Simulation summary

HSE06 run on HfZr4Zn3 in P4/mmm finished: calculated band gap = 0.0 eV
v2-sregTM run on Cs₂MgH₄ in I4/mmm, -1.6% strain applied along the [100] axis finished: calculated band gap = 3.0 eV